Calculated properties

r2SCAN+rVV10 gives Sr3CaS4 (P4/mmm, No. 123) (at 600 kelvin) a cubic anharmonic force as a percentage of the harmonic force at classical thermal displacements of 24, a percentage share of four-phonon interactions in the scattering of heat-conducting phonons of 13 and a 100 × κ_C/(κ_P + κ_C) of 4.
DFT (r2SCAN) predicts that La3YO6 (R-3, No. 148) has a Fröhlich coupling constant α for electrons of 2.15, an E_b (electron polaron) of 147 meV, a polaronic electron mass of 0.93 m₀ and a mean longitudinal optical phonon energy of 66 meV.
DFT (r2SCAN) predicts that HgCdTe2 (P-4m2, No. 115) has a fixed-lattice dE_CBM/dT at 300 K of 0.17 meV/K, a zero-point renormalization of the conduction band minimum at fixed lattice parameters of -3 meV and a CB edge energy shift ΔE_c at 300 K excluding lattice expansion of 45 meV.
r2SCAN+U gives Ca2TaWO6 (P21/c) (at 300 K) a median mean free path of heat carriers of 33 nm, a median v_g of heat-carrying phonons of 3.1 km/s and a median phonon scattering time for heat-carrying modes of 10 ps.
r2SCAN+rVV10 gives CsHoS2 (R-3m, No. 166) an rms vibrational amplitude of cesium in the c direction at 298 K of 0.112 Å, a root-mean-square displacement of cesium perpendicular to the c axis at 298 K of 0.128 Å, an rms vibrational amplitude of holmium in the c direction at 298 K of 0.090 Å, a root-mean-square displacement of holmium perpendicular to the c axis at 298 K of 0.082 Å, an rms vibrational amplitude of sulfur in the c direction at 298 K of 0.091 Å and a root-mean-square displacement of sulfur perpendicular to the c axis at 298 K of 0.091 Å.
r2SCAN+U and HSE06 predicts that Mn3TiO8 (P63mc) has a highest LO frequency of the IR-active modes of 796 cm⁻¹.
r2SCAN+U predicts that ZnMnO2 (I-42d, No. 122) (at 300 kelvin) has a κ_L of 26 W/m-K, an isotopically pure κ_ph of 27 W/m-K, a phonon thermal conductivity for a grain size of 100 nm of 14 W/m-K, a lattice heat diffusivity of 9.7 mm²/s, a C_V of 2.69 MJ/(m³ K) and an anharmonic phonon line width in % of frequency (heat-capacity-weighted average) of 0.83.
DFT (r2SCAN) predicts that Ga2Al4O9 (P-3c1, No. 165) has a Fröhlich coupling constant α for electrons of 1.56, an E_b (electron polaron) of 151 meV, a polaronic electron mass of 0.51 m₀, a Fröhlich polaron coupling constant for holes of 4.80, a stabilisation energy of the hole polaron of 491 meV and a mean longitudinal optical phonon energy of 95 meV.
r2SCAN + SOC gives holes in the valence band of RbIn3Cr2O8(OH)6 (R-3m, No. 166) a 900 K Seebeck coefficient when doped to 1e+18 carriers per cubic centimeter of 717 μV K⁻¹, a 900 K Seebeck coefficient when doped to 1e+19 carriers per cubic centimeter of 519 μV K⁻¹, a 900 K Seebeck coefficient when doped to 1e+20 carriers per cubic centimeter of 323 μV K⁻¹ and a 900 K Seebeck coefficient when doped to 1e+21 carriers per cubic centimeter of 142 μV K⁻¹.
r2SCAN+U+rVV10 predicts that LiVCl4 (P-1, No. 2) (at 300 kelvin) has a v_median of heat carriers along the axis of largest κ of 2.3 km/s and a median lifetime of heat-carrying phonons along the direction of highest thermal conductivity of 3.0 ps.
r2SCAN + SOC gives electron carriers in InF3 (indium trifluoride) (R-3c, No. 167) a 300 K Seebeck coefficient when doped to 1e+18 carriers per cubic centimeter of -405 μV K⁻¹, a 300 K Seebeck coefficient when doped to 1e+19 carriers per cubic centimeter of -214 μV K⁻¹ and a 300 K Seebeck coefficient when doped to 1e+20 carriers per cubic centimeter of -69 μV K⁻¹.
hybrid DFT (HSE06) predicts that Ba2GeTe2S2 (P21/m) has an electronic dielectric constant of 5.76, a refractive index n of 2.40, an optical anisotropy Δn of 0.169, a reflectance R (hν < E_g) of 0.170 and an electronic polarisability of 32.6 Å³ per formula unit.
r2SCAN + SOC gives electron carriers in SrMgH4 (Cmc21, No. 36) a 600 K Seebeck coefficient when doped to 1e+18 carriers per cubic centimeter of -678 μV K⁻¹, a 600 K Seebeck coefficient when doped to 1e+19 carriers per cubic centimeter of -480 μV K⁻¹, a 600 K Seebeck coefficient when doped to 1e+20 carriers per cubic centimeter of -286 μV K⁻¹ and a 600 K Seebeck coefficient when doped to 1e+21 carriers per cubic centimeter of -119 μV K⁻¹.
DFT (r2SCAN) predicts that Mn2Hf3S8 (C2/m, No. 12) (at 600 kelvin) has a frequency at 50% cumulative lattice thermal conductivity for 100 nm grains of 41 cm⁻¹ and a frequency at 90% cumulative lattice thermal conductivity for 100 nm grains of 126 cm⁻¹.
r2SCAN+U gives hollandite-type manganese(IV) oxide (at 600 kelvin) a κ_L along a in a single 100 nm grain of 7.5 W/m-K, an intragranular κ_lat along the b axis (grain size 100 nm) of 7.5 W/m-K and a grain-interior phonon thermal conductivity parallel to c at 100 nm grain size of 30 W/m-K.
r2SCAN+rVV10 predicts that PaS2I (Pmmn, No. 59) has a specific heat at constant volume at 298 K of 0.221 J g⁻¹ K⁻¹.
r2SCAN+U and HSE06 gives TiVO4 (Cm, No. 8) (remark: signs depend on the cell's orientation) a piezoelectric modulus e11 of 0.17 C/m2, a piezoelectric modulus e12 of -0.43 C/m2, a piezoelectric modulus e13 of -0.12 C/m2, a piezoelectric modulus e15 of -0.11 C/m2, a piezoelectric modulus e24 of -0.23 C/m2 and a piezoelectric modulus e26 of -0.64 C/m2.
DFT (r2SCAN) predicts that Sc3Co2Si3 (Cmcm) has a phonon free energy at 50 K of 46 meV per atom, a phonon free energy at 100 K of 44 meV per atom, a phonon free energy at 200 K of 33 meV per atom, a phonon free energy at 298 K of 12 meV per atom, a phonon free energy at 600 K of -92 meV per atom and a phonon free energy at 1000 K of -287 meV per atom.
r2SCAN + SOC gives holes in the valence band of Ag2HgGeS4 (Pc, No. 7) (remark: The undoped crystal's own electrons and holes change the coefficient by 10 μV/K or more up to 10¹⁹ per cm³ at 900 K, and the second set's often at heavier doping and lower temperature too. Those values hang on the gap, and on giving electrons and holes the same relaxation time. r2SCAN usually makes a gap too narrow. HSE06 gives these bands a gap of 1.54 eV) a maximum power factor divided by relaxation time at 300 K of 8.4 ×10¹⁰ W/(m K² s), a maximum power factor divided by relaxation time at 600 K of 21 ×10¹⁰ W/(m K² s) and a maximum power factor divided by relaxation time at 900 K of 31 ×10¹⁰ W/(m K² s).
DFT (r2SCAN) gives Au3TiTe4 (P-43m, No. 215) an ω_p of 2.5 eV, an RMS Fermi speed of 0.31 ×10⁶ m/s, a spin-summed density of states at the Fermi energy of 0.72 per eV per atom, an EPC constant λ of 0.75, an electron-phonon coupling parameter for transport of 0.74 and an energy below which phonons contribute 50% of the transport coupling constant λ_tr of 5.4 meV.
DFT (r2SCAN) gives SrAl4O7 (strontium dialuminate) (C2/c, No. 15) a direction-averaged coefficient of linear thermal expansion (CLTE) at 300 K of 3.5 10⁻⁶/K, an average linear CTE (300–1000 K) of 5.0 10⁻⁶/K, a direction-averaged linear thermal expansivity at 300 K from a full quasi-harmonic calculation of 3.6 10⁻⁶/K, an average Gruneisen parameter at 300 K of 0.55, a thermal pressure coefficient at 300 K of 1.2 MPa/K and a relative volume increase due to zero-point motion of 0.69 % of volume.
r2SCAN + SOC predicts that holes in the valence band of ScNb3(PO4)6 (R3, No. 146) (remark: The holes are so heavy that they may hop rather than move in bands, which the calculation assumes) has a 900 K Seebeck coefficient when doped to 1e+18 carriers per cubic centimeter of 830 μV K⁻¹, a 900 K Seebeck coefficient when doped to 1e+19 carriers per cubic centimeter of 632 μV K⁻¹, a 900 K Seebeck coefficient when doped to 1e+20 carriers per cubic centimeter of 433 μV K⁻¹ and a 900 K Seebeck coefficient when doped to 1e+21 carriers per cubic centimeter of 233 μV K⁻¹.
r2SCAN+rVV10 predicts that InGa2Sb3 (Cc) (remark: without LO-TO splitting) has a highest phonon wavenumber at q = 0 (without LO–TO splitting) of 220 cm⁻¹.
DFT (r2SCAN) gives ZnMnCrS4 (Imma) (at 300 K) (remark: metallic, and in good metals electrons carry most of the heat; the lattice part leaves out scattering by electrons, so may be too high) a lattice thermal conductivity (κ_l) along [100] of 9.0 W/m-K, a lattice thermal conductivity along the b axis of 11 W/m-K and a LTC along the c-axis of 9.4 W/m-K.